DFT results

According to DFT (LDA), Cs2AsF5 [I4mm] has an average electron effective mass of 1.72 mₑ.